Calculated properties

α-cristobalite SiO2(101) with 4.9 single silanols per nm², reaction O-Ru(C5H5)* + H2O → O-Ru(OH)* + CpH (co-reactant's ligand exchange; following O-H* + RuCp2 → O-Ru(C5H5)* + CpH; the grafted Ru is bonded to one O and one OH of the surface), 1.63 nm² cell by r2SCAN+rVV10 -> zero-point energy correction to the activation energy from the adsorbed state -0.19 eV, difference in zero-point energy between the transition state and the separated reactants -0.07 eV, zero-point vibrational energy (ZPVE) correction to the adsorption energy of the reactant before it reacts 0.12 eV, zero-point energy correction to the reaction energy from the separated reactants to the separated products 0.02 eV
4H-SiC(000-1) with single-bilayer steps and hydrogen passivation everywhere but the reaction site, reaction CH3* + H* → CH4(g) (recombinative desorption) at an atom of a step's edge and the lower terrace's nearest (Si-CH3 and C-H), 2.62 nm² cell by r2SCAN+rVV10 -> change in activation barrier due to zero-point energy -0.13 eV
otherwise adsorbate-free Si(001)-(2×1) capped by one monolayer of Ge, reaction PH2* → PH* + H* (decomposition of an adsorbed fragment; the group's H moves to a surface Ge atom that is two bonds from its site, and its P atom bonds to a surface Ge atom that is two bonds from its site) at the two atoms of one dimer (Ge-PH2 and Ge-H), 2.36 nm² cell by r2SCAN+rVV10 -> change in activation barrier due to zero-point energy -0.11 eV
otherwise clean Si(001)-2×1, reaction AsH2* → AsH* + H* (decomposition of an adsorbed fragment; the group's H moves to a surface Si atom that is bonded to its site, and its As atom bonds to a surface Si atom that is bonded to its site) at neighbouring atoms of two dimers in one row (Si-AsH2 and Si-H), 2.36 nm² cell by r2SCAN+rVV10 (remark: the reference surface isn't in its lowest form) -> change in activation barrier due to zero-point energy -0.05 eV
β-Si3N4(0001) surface with 6.0 OH groups and 6.0 NH groups per nm², etch step (*N)2(*NH)Si(OH) + HF(g) → (*N)2(*NH)SiF + H2O(g) (HF replacing OH, with a neighbouring group of the surface as the proton's relay), 1.50 nm² cell by r2SCAN+rVV10 (remark: the saddle covers only a later part of the step; the surface is metastable, as it has a lower form) -> ZPE correction to the activation energy from the adsorbed state 0.01 eV, zero-point correction to the barrier measured from the separated reactants 0.09 eV
otherwise adsorbate-free AlN(10-10) surface, reaction H* + H* → H2(g) (recombinative desorption) at two top atoms that surface each other across a trough (Al-H and N-H), 1.23 nm² cell by r2SCAN+rVV10 -> change in activation barrier due to zero-point energy -0.07 eV, ZPE contribution to the reaction energy, taken to the separated products -0.20 eV
otherwise clean Si0.75Ge0.25(001)(2×1) of an unrelaxed epilayer lattice-locked to silicon, −1.0% biaxial strain, reaction H* + H* → H2(g) (recombinative desorption) at neighbouring atoms of two dimers in one row (Si-H and Si-H), 2.36 nm² cell by r2SCAN+rVV10 (remark: one random arrangement of the alloy) -> change in activation barrier due to zero-point energy -0.10 eV, ZPE contribution to the reaction energy, taken to the separated products -0.16 eV
Ir(111) with 1.0 F per nm² on its terrace, etch step *IrF4 + *F → IrF5(g) (the Ir is an adatom, and takes F from the terrace), 1.02 nm² cell by r2SCAN+rVV10 (remark: other bonds change too) -> change in zero-point energy from initial state to transition state -0.02 eV